crystal, space group, system, functional, remark, result
tetragonal CuAlCl4, #112, point defect Cl_{i}, r2SCAN with HSE06 band edges, further charges may be stable, "zero-phonon line (ZPL) for electron capture at q = 0 2.40 eV; relaxation energy E_rel (electron capture, initial charge 0) 0.50 eV; mean phonon energy Eph for capture of an electron by the 0 charge state 37 meV; classical nonradiative multiphonon (NMP) barrier for electron capture in charge state 0 1.79 eV; PL peak position for radiative electron capture by the 0 charge state 1.90 eV; emission linewidth at 300 K for electron capture by the 0 charge state 0.41 eV"
SiC, -, "Pt migration by the interstitial mechanism, 4H, charge +2", HSE06 hybrid DFT, this method missed its lab check, migration barrier in the (0 0 1) plane 1.95 eV
Cu2Cd0.25Zn0.75GeSe4, #121, random alloy, r2SCAN meta-GGA, -, formation energy -0.43 eV atom⁻¹
rhombohedral ZrS2, #166, "point defect Cl_{S}, 6c site (0, 0, 0.21), most favorable growth conditions for this defect", r2SCAN+rVV10 with HSE06 band edges, -, defect formation energy at the valence band maximum (q = +1) -1.26 eV; defect formation energy at the valence band maximum (q = 0) 0.36 eV
tetragonal PbTiO3, P4mm, Ti on Pb's site, r2SCAN with HSE06 band edges, further charges may be stable, (2+/1+) level relative to the valence band maximum 1.79 eV; (2+/1+) level's depth below the conduction band minimum 1.27 eV
B-Ta2O5, #15, "point defect Si_{O}, crystallographic site 4e, x/a = 0, y/b = 0.1, z/c = 0.25", r2SCAN with HSE06 band edges, -, unpaired electron count at charge +4 0.00; unpaired electron count at charge +2 0.00; unpaired electron count at charge +1 1
GdTi0.75V0.25O3, #62, random alloy, r2SCAN+U, -, ⟨dNN(V–O)⟩ 2.10 Å; ⟨dNN(Ti–O)⟩ 2.03 Å
Ga3AlN4, Cm, N on Al's site, DD-RSH-CAM, -, (2+/1+) level relative to the valence band maximum 1.02 eV; (2+/1+) level's depth below the conduction band minimum 3.24 eV; (1+/0) level relative to the valence band maximum 2.42 eV; (1+/0) level's depth below the conduction band minimum 1.85 eV; (0/1−) level relative to the valence band maximum 2.60 eV; (0/1−) level's depth below the conduction band minimum 1.66 eV